According to ωB97M(2) with measured sublimation enthalpies, the reaction RhCp(CO)2(g) + 5 NH3(g) → Rh(s) + 5 HCN(g) + 2 CO(g) + 15/2 H2(g) (remark: the same calculation in ωB97M-V missed its lab check) has a reaction enthalpy at 298 K of 9.06 eV.
At the ωB97M(2) with measured sublimation enthalpies level, the reaction MoH2Cp2(g) + 10 H2O(g) → Mo(s) + 10 CO(g) + 16 H2(g) (remark: the same calculation in ωB97M-V missed its lab check) shows a reaction enthalpy at 298 K of 11.08 eV.
At the ωB97M(2) with measured sublimation enthalpies level, the reaction Ru(Me-amd)2(CO)2(g) + 2 H2(g) → Ru(s) + 2 CH3CHNCH3(g) + C2H2(g) + 2 CO(g) + 2 NH3(g) (Me-amd: N,N'-dimethylacetamidinate) (remark: the same calculation in ωB97M-V missed its lab check) shows a reaction enthalpy at 298 K of 2.94 eV.
According to CCSD(T) with measured sublimation enthalpies and rev-vdW-DF2's formation energy of the solid, IrAl(s) formation via IrF6(g) + 4 Al(CH3)3(g) → IrAl(s) + 3 Al(CH3)F2(g) + 9 CH3(g) has a reaction enthalpy at 298 K of -2.98 eV.
According to CCSD(T) with measured sublimation enthalpies and rev-vdW-DF2's formation energy of the solid, the reaction MoBr4(g) + 4/3 Si3H8(g) → MoSi2(s) + 2 SiBr2(g) + 16/3 H2(g) has a reaction enthalpy at 298 K of -2.52 eV.
At the ωB97M(2) with measured sublimation enthalpies level, the reaction Ir(Me-amd)(CO)2(g) + 1/2 O3(g) → Ir(s) + CH3NC(CH3)NCH2(g) + 2 CO(g) + 1/2 O2(g) + 1/2 H2O(g) (Me-amd: N,N'-dimethylacetamidinate) (remark: the same calculation in ωB97M-V missed its lab check) shows a reaction enthalpy at 298 K of 0.36 eV.
According to CCSD(T) with measured sublimation enthalpies and rev-vdW-DF2's formation energy of the solid, the reaction TiCpCl3(g) + 5/2 [AlI3]2(g) + 15/2 H2(g) → Al3Ti(s) + AlCp(g) + AlCl3(g) + 15 HI(g) has a reaction enthalpy at 298 K of 17.42 eV.
At the ωB97M-V with measured sublimation enthalpies level, the reaction TaF5(g) + 5 AlCl3(g) + 5/2 H2(g) → Ta(s) + 5 AlCl2F(g) + 5 HCl(g) (remark: this method missed its lab check) shows a reaction enthalpy at 298 K of 3.77 eV.
At the ωB97M(2) with measured sublimation enthalpies and rev-vdW-DF2's formation energy of the solid level, the reaction Cu(acac)2(g) + 7/2 [AlH(CH3)2]2(g) → CuAl(s) + Al(acac)(CH3)2(g) + AlH2(acac)(g) + 4 Al(CH3)3(g) + 5/2 H2(g) (acac: acetylacetonate) (remark: the same calculation in ωB97M-V missed its lab check) shows a reaction enthalpy at 298 K of -2.57 eV.
At the ωB97M(2) with measured sublimation enthalpies and rev-vdW-DF2's formation energy of the solid level, the reaction 3 Mo(PF3)6(g) + SiCl4(g) + 2 H2(g) → Mo3Si(s) + 18 PF3(g) + 4 HCl(g) (remark: the same calculation in ωB97M-V missed its lab check) shows a reaction enthalpy at 298 K of 10.74 eV.
At the CCSD(T) with measured sublimation enthalpies and rev-vdW-DF2's formation energy of the solid level, the reaction Ti(C6H6)2(g) + Si2Cl6(g) + 3 H2(g) → TiSi2(s) + 2 C6H6(g) + 6 HCl(g) shows a reaction enthalpy at 298 K of 2.55 eV.
According to ωB97M(2) with measured sublimation enthalpies and rev-vdW-DF2's formation energy of the solid, the reaction Ni(CO)4(g) + 2 SiH3N(CH3)2(g) → NiSi2(s) + 2 CH3NCH2(g) + 4 CO(g) + 4 H2(g) (remark: the same calculation in ωB97M-V missed its lab check) has a reaction enthalpy at 298 K of 5.42 eV.